First-principles data

We ran r²SCAN+rVV10 on LiSrSb2 [P4/nmm] and found that its ρ is 4.92 g/cm3, its energy relative to competing phases is 98 meV per atom, its cohesion energy is 3.06 eV per atom and its density of states at the Fermi level is 0.50 per eV per atom.
When Ti2P [Pnma] is calculated with r2SCAN meta-GGA, the ρ is 4.77 g/cm3, the energy relative to competing phases is -20 meV per atom, the cohesion energy is 5.42 eV per atom and the density of states at the Fermi level is 0.80 per eV per atom. In the lab, Ti2P (phase not stated) shows a density of 4.67 g/cm³ (X-ray).
When Ca2Al3 [Fdd2, No. 43] is calculated with r2SCAN meta-GGA, the ρ is 2.19 g/cm3, the energy relative to competing phases is 55 meV per atom, the cohesion energy is 3.28 eV per atom and the density of states at the Fermi level is 0.46 per eV per atom.
We ran r²SCAN+rVV10 on MgMnF6 [R-3] and found that its ρ is 3.56 g/cm3, its energy relative to competing phases is -80 meV per atom and its cohesion energy is 4.49 eV per atom. Experiment gives it a density of 3.39 g/cm³ (LiSbF6 type, X-ray density).
We ran r2SCAN meta-GGA on Ge5Te6 [P-31c, No. 163] and found that its ρ is 5.44 g/cm3, its energy relative to competing phases is 53 meV per atom and its cohesion energy is 3.01 eV per atom.
We ran r2SCAN meta-GGA on Nb4BeC2 [P-3m1, No. 164] and found that its ρ is 7.23 g/cm3, its energy relative to competing phases is 173 meV per atom, its cohesion energy is 6.75 eV per atom and its density of states at the Fermi level is 0.34 per eV per atom.
We ran r2SCAN meta-GGA on Zn2GeSiN4 [P2_1, No. 4] and found that its ρ is 5.51 g/cm3, its energy relative to competing phases is 6 meV per atom and its cohesion energy is 4.46 eV per atom.
When ScTcAl [Imma, No. 74] is calculated with r2SCAN meta-GGA, the ρ is 5.53 g/cm3, the energy relative to competing phases is -12 meV per atom and the density of states at the Fermi level is 0.70 per eV per atom.
We ran r2SCAN meta-GGA on Y4CoGe8 [Cm, No. 8] and found that its ρ is 6.34 g/cm3, its energy relative to competing phases is -3 meV per atom, its cohesion energy is 4.71 eV per atom and its density of states at the Fermi level is 0.41 per eV per atom.
When Ti4SiN3 [P6_3/mmc, No. 194] is calculated with r2SCAN meta-GGA, the ρ is 4.99 g/cm3, the energy relative to competing phases is 32 meV per atom, the cohesion energy is 6.34 eV per atom and the density of states at the Fermi level is 0.44 per eV per atom.
We ran r2SCAN meta-GGA on pyrite-type GeN2 [Pa-3, No. 205] and found that its ρ is 6.53 g/cm3, its energy relative to competing phases is 325 meV per atom and its cohesion energy is 4.29 eV per atom.
We ran rev-vdW-DF2 on BaN [C2/m] and found that its ρ is 4.26 g/cm3, its energy relative to competing phases is 53 meV per atom and its density of states at the Fermi level is 0.83 per eV per atom.
When MgGaO(BO3) [Pnma] is calculated with r²SCAN+rVV10, the ρ is 4.30 g/cm3, the energy relative to competing phases is -4 meV per atom and the cohesion energy is 5.85 eV per atom.
When Mg2RuSi [P63/mmc] is calculated with r²SCAN+rVV10, the ρ is 4.41 g/cm3, the energy relative to competing phases is 52 meV per atom, the cohesion energy is 4.11 eV per atom and the density of states at the Fermi level is 0.59 per eV per atom.
When Sr3BiN [Pm-3m] is calculated with r²SCAN+rVV10, the ρ is 5.74 g/cm3, the energy relative to competing phases is -173 meV per atom and the cohesion energy is 3.75 eV per atom.
When CaCu6Ge2 [P4/mmm, No. 123] is calculated with r2SCAN meta-GGA, the ρ is 7.10 g/cm3, the energy relative to competing phases is 48 meV per atom, the cohesion energy is 3.87 eV per atom and the density of states at the Fermi level is 0.28 per eV per atom.
When Hf4CN [I4_1md, No. 109] is calculated with r²SCAN+rVV10, the ρ is 13.05 g/cm3, the energy relative to competing phases is 38 meV per atom, the cohesion energy is 7.62 eV per atom and the density of states at the Fermi level is 0.42 per eV per atom.
We ran r2SCAN meta-GGA on CaTm2O4 [Pnma] and found that its ρ is 7.94 g/cm3 and its energy relative to competing phases is 40 meV per atom.
When Cu2Sn [P6_3/mmc, No. 194] is calculated with vdW-DF3-opt2, the ρ is 8.53 g/cm3, the energy relative to competing phases is 182 meV per atom and the density of states at the Fermi level is 0.33 per eV per atom.
When RuSbS [P21/c] is calculated with r²SCAN+rVV10, the ρ is 7.70 g/cm3, the energy relative to competing phases is -36 meV per atom and the cohesion energy is 4.74 eV per atom. When it is measured, the density is 7.76 g/cm³ (arsenopyrite type, 298 K, X-ray density).
When PrRhIn [P-62m, No. 189] is calculated with r2SCAN meta-GGA, the ρ is 8.73 g/cm3, the energy relative to competing phases is 7 meV per atom and the density of states at the Fermi level is 0.74 per eV per atom.
When 3C-SrIrO3 is calculated with r2SCAN meta-GGA, the ρ is 8.85 g/cm3, the energy relative to competing phases is 51 meV per atom, the cohesion energy is 5.28 eV per atom and the density of states at the Fermi level is 0.40 per eV per atom.
When NaZr3N4 [R-3m] is calculated with r2SCAN meta-GGA, the ρ is 5.76 g/cm3, the energy relative to competing phases is 23 meV per atom, the cohesion energy is 6.33 eV per atom and the density of states at the Fermi level is 0.17 per eV per atom.
We ran r2SCAN meta-GGA on Na2AgP [Cmcm, No. 63] and found that its ρ is 3.58 g/cm3, its energy relative to competing phases is -58 meV per atom and its cohesion energy is 2.53 eV per atom.
When SrNiN [Pnma, No. 62] is calculated with r2SCAN meta-GGA, the ρ is 5.11 g/cm3, the energy relative to competing phases is -36 meV per atom, the cohesion energy is 4.40 eV per atom and the density of states at the Fermi level is 0.07 per eV per atom.
When Ca2Si3O8 [C2/m, No. 12] is calculated with r²SCAN+rVV10, the ρ is 3.63 g/cm3, the energy relative to competing phases is 135 meV per atom and the cohesion energy is 6.33 eV per atom.
We ran r2SCAN meta-GGA on Li2MgCdP2 [P-4m2, No. 115] and found that its ρ is 3.21 g/cm3, its energy relative to competing phases is 1 meV per atom and its cohesion energy is 2.85 eV per atom.
We ran r2SCAN meta-GGA on Sc3Bi2Se [P-3m1, No. 164] and found that its ρ is 7.07 g/cm3, its energy relative to competing phases is 45 meV per atom, its cohesion energy is 4.32 eV per atom and its density of states at the Fermi level is 0.35 per eV per atom.
When PtSeS [P3m1, No. 156] is calculated with r²SCAN+rVV10, the ρ is 8.55 g/cm3, the energy relative to competing phases is 11 meV per atom and the cohesion energy is 4.40 eV per atom.
When YInTe3 [Ama2, No. 40] is calculated with r2SCAN meta-GGA, the ρ is 4.88 g/cm3, the energy relative to competing phases is 27 meV per atom and the cohesion energy is 3.72 eV per atom.
We ran r2SCAN meta-GGA on Y2Pt2O7 [Fd-3m, No. 227] and found that its ρ is 8.54 g/cm3, its energy relative to competing phases is -120 meV per atom and its cohesion energy is 5.82 eV per atom.
When Ho5S7 [C2/m, No. 12] is calculated with r2SCAN meta-GGA, the ρ is 6.49 g/cm3, the energy relative to competing phases is 3 meV per atom and the density of states at the Fermi level is 0.11 per eV per atom.